Within r2SCAN meta-GGA, the Ta_Hf-Hᵢ complex in ordered Hf₀.₅Zr₀.₅O₂ (Pc) (polar orthorhombic phase, Hf and Zr in alternate (001) planes, charge -1, C1 symmetry, local vibrational mode: the 2nd highest of 3) is found to have a KE(defect H)/KE(mode) of 0.97.
Within r2SCAN meta-GGA, the C_Si-Ga_Si complex in 4H-SiC (4H polytype, charge -1, Cs symmetry, local vibrational mode: the highest of 4, mostly of atoms other than the defect's C, in a phonon gap) is found to have a weight in the mode's kinetic energy distribution (KED) of a single C at 1.69 Å from the defect C, highest of 3 such atoms of 0.18, a fractional contribution to the mode kinetic energy from one C neighbor 1.62 Å from the defect's C of 0.14, a fraction of the mode's kinetic energy on one C atom 1.69 Å from the defect C (2nd largest among 3 such atoms) of 0.11, a fraction of the mode's kinetic energy on one C atom 1.69 Å from the defect C (3rd largest among 3 such atoms) of 0.08, a normalised kinetic energy distribution (KED) weight of the C atom contributing more to the mode out of 2 nearby of 0.08 and a fraction of the mode's kinetic energy on a nearby C atom (smaller contribution of 2 such atoms) of 0.06.
Within r2SCAN meta-GGA, the Cl_O-Hᵢ complex in cuprite (Cu₂O) (charge 0, C1 symmetry, local vibrational mode: the highest of 3, mainly a stretch of Cu-H) (remark: the structure may be metastable in r2SCAN; may depend on the cell's size and k-points) is found to have a KE(defect H)/KE(mode) of 0.99 and an angle between ⟨111⟩ and the displacement of the defect H atom of 23 °.
Within r2SCAN meta-GGA, the C_O-C_O complex in polar orthorhombic HfO₂ (Pca2₁) (charge +4, at a 4-fold site of O, C1 symmetry, local vibrational mode: the 3rd highest of 4) is found to have a fraction of the mode's kinetic energy on the other of the two defect C atoms of 0.28, a proportion of the vibrational mode's kinetic energy carried by an O neighbour 1.37 Å away from the C of the defect (greater share of 2 such neighbours) of 0.28, a KE(O)/KE(mode) for O at 1.37 Å from defect C (lower ratio of 2 such atoms) of 0.26 and a KE(C)/KE(mode) for one of the defect's two C atoms of 0.15.
Within r2SCAN meta-GGA, the Cu_Zn-Liᵢ complex in ZnO (charge 0, Cs symmetry, local vibrational mode: the 3rd highest of 7) is found to have a fractional contribution to the kinetic energy of the mode from one oxygen atom located 2.13 Å from the defect lithium of 0.52, a kinetic energy fraction of the mode localized on an O atom near the defect of 0.14, a KE(defect Li)/KE(mode) of 0.13, a proportion of the vibrational mode's kinetic energy carried by an O neighbour 1.85 Å away from the Li of the defect (greater share of 2 such neighbours) of 0.03 and a KE(O)/KE(mode) for O at 1.85 Å from defect Li (lower ratio of 2 such atoms) of 0.02.
Within r2SCAN meta-GGA, the B_Ga-Beᵢ complex in GaN (charge 0, C1 but nearly Cs symmetry, local vibrational mode: the 11th highest of 13, in a phonon gap) is found to have a KE(defect Be)/KE(mode) of 0.23, a proportion of the vibrational mode's kinetic energy carried by an N neighbour 1.52 Å away from the B of the defect (greater share of 2 such neighbours) of 0.21, a KE(N)/KE(mode) for N at 1.52 Å from defect B (lower ratio of 2 such atoms) of 0.20, a KE(defect B)/KE(mode) of 0.11, a fractional contribution to the kinetic energy of the mode from one nitrogen atom located 1.43 Å from the defect boron of 0.05 and an angle between the c axis and the displacement of the defect Be atom of 90 °.
Within r2SCAN meta-GGA, the Al_In-Si_In complex in bixbyite In₂O₃ (charge +1, C1 symmetry, local vibrational mode: the 7th highest of 8 found about its light atoms, mostly of atoms other than the defect's Si and Al, in a phonon gap) (remark: the structure may be metastable in r2SCAN; the defect has a further local mode, which wasn't calculated) is found to have a fractional contribution to the kinetic energy of the mode from one oxygen atom located 1.96 Å from the defect aluminum of 0.09, a KE(defect Al)/KE(mode) of 0.07, a kinetic energy fraction of the mode localized on an O atom near the defect of 0.07, a fractional contribution to the kinetic energy of the mode from one oxygen atom located 1.70 Å from the defect silicon of 0.05, a fractional contribution to the kinetic energy of the mode from one oxygen atom located 1.97 Å from the defect aluminum of 0.05 and a fractional contribution to the kinetic energy of the mode from one oxygen atom located 1.95 Å from the defect aluminum of 0.04.
The V_S-Hᵢ complex in zinc blende ZnS (F4̄3m) (charge -1, C2v symmetry, local vibrational mode: the highest of 3, an asymmetric Zn-H-Zn stretch) was studied in r2SCAN meta-GGA (remark: the cell may be too small), where its KE(defect H)/KE(mode) equals 0.99 and its angle between ⟨110⟩ and the displacement of the defect H atom equals 0 °.